Within HSE06, a freestanding sheet of YI₃ (with the lattice vectors of NpI₃) is found to have an electron affinity of 3.48 eV.
A freestanding sheet of ordered GeSe₀.₅Te₀.₅ (uniaxial strain of +1.5% parallel to the shortest primitive vector) was studied in HSE12s (remark: doubtful), where its electron affinity equals 3.56 eV.
A freestanding sheet of CdCl₂ was studied in r2SCAN+D3(BJ), where its electron affinity equals 3.65 eV.
A freestanding sheet of CdBr₂ (uniaxially strained in-plane by +1%, normal to a shortest lattice vector) was studied in LDA, where its electron affinity equals 4.14 eV.